{"compound": "tetragonal La4Ge2As", "space_group": "I-42d", "method": "r2SCAN meta-GGA", "ΔEf [eV/atom]": -1.2}
{"compound": "rock salt calcium monosulfide", "space_group": "Fm-3m", "method": "r2SCAN meta-GGA", "lattice thermal conductivity κa at 300 K from r2SCAN BTE calculations [W/m·K]": 27.07, "lattice contribution to the thermal conductivity along b at 300 K (Boltzmann transport, r2SCAN meta-GGA) [W/m·K]": 27.07, "c-axis lattice thermal conductivity at 300 K from the Boltzmann transport equation with r2SCAN [W/m·K]": 27.07, "cutoff MFP giving half of the total lattice thermal conductivity at 300 K by the BTE with the r2SCAN meta-GGA [nm]": 41.5, "direction-averaged phonon thermal conductivity of the isotopically pure crystal at 300 K from the Boltzmann transport equation with r2SCAN [W/m·K]": 29.28, "four-phonon scattering fraction for heat-carrying modes at 300 K from the Boltzmann transport equation with r2SCAN [%]": 17.3}
{"compound": "olivine-type Ca2SiSe4", "method": "r²SCAN+rVV10", "mass per unit volume [g cm⁻³]": 3.61, "E_compound − E_competing phases [meV per atom]": 8, "cohesive energy per atom [eV/atom]": 4.41}
{"compound": "orthorhombic CdAsP", "space_group": "Pna2_1", "method": "HSE06 hybrid DFT", "calculated energy gap [eV]": 1.8}
{"compound": "cubic Tb4CoAg", "space_group": "F-43m", "method": "r2SCAN meta-GGA", "median-to-maximum ratio of the plasma frequencies along the three principal axes": 1, "flat-surface solar absorptance [%]": 40, "T_vis (daylight, 200 nm thick film) [%]": 0.00, "plasmonic figure of merit −ε′/ε″ at 555 nm": 0.21, "spectral reflectance at 555 nm [%]": 58, "polarization contrast in reflectance at 555 nm [points]": 0}
{"compound": "tetragonal ScNbGe", "space_group": "I4/mmm", "method": "r2SCAN meta-GGA", "remark": "the magnetic order is undecided", "total magnetic moment per atom [μ_B/atom]": 0.0}
{"compound": "Ga2MoO6", "space_group": "P42/mnm", "method": "Boltzmann equation in r²SCAN", "wave-like tunneling fraction of the lattice thermal conductivity at 300 K from the Boltzmann transport equation with r2SCAN [%]": 21.28, "highest-to-lowest directional ratio of lattice thermal conductivity κl at 300 K obtained by solving the BTE with r2SCAN force constants": 1.16, "minimum principal component of κph(300 K) from the BTE at the r²SCAN level [W/m·K]": 4.21, "⟨Γ/ω⟩ (phonon BTE, r2SCAN, 300 K) [%]": 6.01, "mean κ_lat at T = 300 K obtained by solving the phonon Boltzmann equation with r2SCAN force constants [W/m·K]": 4.67}
{"compound": "hexagonal PaPt2Al", "space_group": "P6_3/mmc", "system": "(11-20) face", "method": "r2SCAN meta-GGA", "surface formation energy [J/m²]": 1.8}